Calculated properties

Q: What does r²SCAN+rVV10 give for cubic Mn<sub>7</sub>CdO<sub>12</sub> [Im-3]?
A: The density of states within about 0.4 eV of the Fermi energy is 0.150 states/eV per atom, the spin polarization around the Fermi energy is 99.88 % and the maximum local spin moment is 3.544 μB.

Q: What does optB86b-vdW give for Pd substituting for Cr in rock-salt CrN [Fm-3m] (1 in 16) (remark: not the ground state)?
A: The density of states within about 0.4 eV of the Fermi energy is 0.990 states/eV per atom, the spin polarization around the Fermi energy is 47.39 % and the maximum local spin moment is 2.087 μB.